MS-B86bl gives Ir₂RuW (space group P4/mmm) a volume of 14.2 Å³/atom.
HSE12+SOC predicts that CoRuBaAs₂ (space group I-4m2) has a volume of 20.1 Å³/atom.
PBEsol predicts that SnAgNiPd (space group I-4m2) (remark: without LO-TO splitting) has a top optical phonon of 193 cm-1.
r2SCAN gives ZnRb₂O₂ (space group Ibam) a lowest optical phonon at the zone centre (negative if imaginary) of 53.46 cm⁻¹, a mean electronic relative permittivity of 3.221 and a long-wavelength refractive index (mean over directions) of 1.795.
r2SCAN+D3(BJ) gives HfPtSe2Te2 (space group Pm) (remark: without LO-TO splitting) a top optical phonon of 246 cm-1.
PBEsol predicts that Al₆P₃As₂Sb (space group P3m1) has an energy of formation of -0.41 eV/atom.
r2SCAN gives SnZn₂Te₂Se₂ (space group P2) a mean distance from Se to its 3 nearest neighbours of 2.521 Å and a mean distance from Te to its 3 nearest neighbours of 2.684 Å.
rSCAN predicts that ZnPtCoZr (space group F-43m) (at the lattice parameters of ZrCoNiZn) has a density of states within about 0.2 eV of the Fermi level of 0.286 states/eV per atom, a mean Fermi velocity of 4.881 10⁵ m/s, a spin polarisation near the Fermi level of 89.12 % and a largest spin moment on one atom of 1.224 μB.
PET-MAD-S 1.6 (machine-learned potential) gives Mo₂W₂Si₇Ge (space group I4mm) (at p = 4.5 GPa) a lowest optical phonon at the zone centre (negative if imaginary) of 153.9 cm⁻¹.
PBEsol gives TaNS (space group C2/m) (remark: doubtful: it relaxed to a cell whose proportions differ from the given one's by over 8%) a bulk modulus of 36 GPa.
PET-OMat-S (machine-learned potential) predicts that Ga₂InN₂As (space group P3m1) (at p = 5 GPa) has a volume of 16.0 Å³/atom.
PBEsol predicts that LuMgNO (space group P4/mmm) has a lowest optical phonon at the zone centre (negative if imaginary) of 147.5 cm⁻¹.
PBEsol gives AuPtAg₁₀ (space group Fmmm) a volume of 16.5 Å³/atom.
WC gives InLaSeS (space group Pm) a volume of 24.6 Å³/atom.
MACE-MPA-0 (machine-learned potential) predicts that SnPb₃O (space group Pm-3m) has a shear modulus (Hill average) of 17.32 GPa, a Young's modulus (Hill average) of 47.68 GPa, an elastic constant C11 of 98.31 GPa, an elastic constant C12 of 47.20 GPa, an elastic constant C44 of 13.29 GPa and a Poisson's ratio (Hill average) of 0.376.
HSE03 gives GaIn₃Sc₃N₇ (space group R3m) (biaxial ε_∥ = +1%, (0001) plane) a calculated band gap of 1.56 eV.
LDA predicts that SnCdAg₂STe₃ (space group Cm) has a volume of 29.7 Å³/atom.
HSE06 gives CsRbH2S2 (space group Pm) (remark: doubtful: it includes the strain energy of another functional's geometry) an energy of formation of -0.84 eV/atom.
r2SCAN predicts that B₄NAs₂Sb (space group I-42m) (at p = 0.5 GPa) has a lattice constant a of 4.653 Å, a lattice constant c of 8.979 Å, a density of 5.618 g/cm³, a mean distance to the nearest neighbour of 1.820 Å and a mean distance from the B site to its first shell of neighbours of 1.622 Å.
r2SCAN predicts that AlAgNaF₆ (space group C2) has a volume of 13.1 Å³/atom.
PET-OMAD-S (machine-learned potential) predicts that Al₂In₃NP₄ (space group R3m) (remark: without LO-TO splitting) has a top optical phonon of 685 cm-1.
r2SCAN gives Fe₂Y₂BC (space group Imma) an energy of formation of -0.21 eV/atom.
PBEsol gives TaSb₂ (space group P4/nmm) an energy of formation of 0.15 eV/atom.
PBE0 predicts that ZnPb₃STe₃ (space group R3m) (remark: doubtful: this method may have relaxed the cell to another structure than the given one) has a calculated band gap of 1.24 eV.
DD-RSH-CAM predicts that Ge₃SiO₈ (space group Cmmm) has a calculated smallest direct gap of 6.280 eV.
r2SCAN gives HfMo2C3 (space group P-3m1) a density of states within about 0.2 eV of the Fermi level of 0.508 states/eV per atom, a Drude plasma energy (mean over directions) of 4.779 eV, a Drude plasma energy (in the basal plane) of 5.031 eV, a Drude plasma energy (along c) of 4.231 eV, a resistivity times mean free path, ρλ (mean over directions) of 9.682 10⁻¹⁶ Ω m² and a resistivity times mean free path, ρλ (in the basal plane) of 8.937 10⁻¹⁶ Ω m².
LDA gives AgCu₂Ni₉ (space group C2/m) a density of states within about 0.4 eV of the Fermi level of 1.394 states/eV per atom, a spin polarisation near the Fermi level of -50.43 % and a largest spin moment on one atom of 0.623 μB.
PET-OMat-S (machine-learned potential) predicts that Na₂K₂SiCN₄ (space group Cm) (remark: doubtful: the cell and its end members may not have kept one structure) has an energy of mixing from K4SiCN4 and Na4SiCN4 in the C2/m structure of 43.89 meV/atom.
r2SCAN gives SrBaCs₂F₆ (space group Fm-3m) a density of 4.246 g/cm³, a mean distance to the nearest neighbour of 2.612 Å, a lattice constant a of 9.817 Å and a mean distance from Cs to its 12 nearest neighbours of 3.472 Å.
PBEsol predicts that LiNaRb₂S₂ (space group P-4m2) has a volume of 25.3 Å³/atom.
r2SCAN predicts that YPd (space group Cmcm) (-1.2% uniaxial strain along [010]) has a volume of 22.2 Å³/atom.
PBEsol gives CuIrZrMg (space group F-43m) a density of states within about 0.2 eV of the Fermi level of 0.658 states/eV per atom, a mean Fermi velocity of 4.127 10⁵ m/s, a shear modulus (Hill average) of 46.85 GPa, a Young's modulus (Hill average) of 127.2 GPa, an elastic constant C11 of 180.7 GPa and an elastic constant C12 of 132.4 GPa.